Simulation summary

compound & space group & functional & result \\
\hline
C3H10N2O3 & P21/c & r2SCAN+rVV10 & nearest-neighbour H–O distance 0.98 Å; nearest-neighbour H–N distance 1.01 Å; nearest-neighbour C–H distance 1.09 Å; nearest-neighbour C–O distance 1.27 Å \\
CaNi2Al5 & Immm & DFT-r2SCAN & nearest-neighbour Ni–Al distance 2.27 Å; nearest-neighbour Ca–Ni distance 3.19 Å \\
TlCuBr5 & C2/c & r2SCAN+rVV10 & nearest-neighbour Cu–Br distance 2.32 Å; nearest-neighbour Tl–Br distance 2.55 Å \\
RbLiCoBr4 & P2_1/m & r2SCAN+U+rVV10 & nearest-neighbour Co–Br distance 2.39 Å; nearest-neighbour Li–Br distance 2.51 Å; nearest-neighbour Rb–Br distance 3.37 Å \\
ordered Na0.5Li1.5Ge & Pnma & DFT-r2SCAN & Ge–Ge nearest-neighbor distance 2.38 Å; Li–Li nearest-neighbor distance 2.59 Å; nearest-neighbour Li–Ge distance 2.68 Å; nearest-neighbour Na–Ge distance 3.03 Å \\
TiCu3Au4 & Pmma & DFT-r2SCAN & nearest-neighbour Cu–Au distance 2.68 Å; nearest-neighbour Ti–Au distance 2.74 Å \\
MgZr2N & R3m & DFT-r2SCAN & nearest-neighbour Zr–N distance 2.25 Å; nearest-neighbour Mg–Zr distance 3.25 Å \\
YMgTiS4 & Imma & DFT-r2SCAN & nearest-neighbour Mg–S distance 2.44 Å; nearest-neighbour Ti–S distance 2.50 Å; nearest-neighbour Y–S distance 2.70 Å \\
NaIBr & C2/m & r2SCAN+rVV10 & I–I nearest-neighbor distance 2.74 Å; nearest-neighbour Na–Br distance 2.96 Å \\
Li3NdHo2Se6 & C2/m & DFT-r2SCAN & nearest-neighbour Li–Se distance 2.78 Å; nearest-neighbour Ho–Se distance 2.85 Å; nearest-neighbour Nd–Se distance 2.93 Å \\
NiPdCuSb & F-43m & DFT-r2SCAN & nearest-neighbour Ni–Cu distance 2.66 Å; nearest-neighbour Ni–Sb distance 2.66 Å; nearest-neighbour Pd–Cu distance 2.66 Å \\
Sr2CaTeO6 & R-3 & DFT-r2SCAN & nearest-neighbour Te–O distance 1.93 Å; nearest-neighbour Ca–O distance 2.27 Å; nearest-neighbour Sr–O distance 2.54 Å \\